First-principles data

MnCoGe (space group #129) by DFT-PBE => magnetic moment per atom 0.00 μ_B/atom; vs measured: MnCoGe (TiNiSi type, Pnma): saturation moment per atom = 1.38 μB
Cs5AuTe2 (space group P63/mmc) by DFT-PBE => magnetic moment per atom 0.00 μ_B/atom
(C2H2NCl3)(Cl2) (space group P-1) by r²SCAN+D4 => magnetic moment per atom 0.00 μ_B/atom
chernovite-(Y) (yttrium arsenate) by DFT (r2SCAN) => magnetic moment per atom 0.00 μ_B/atom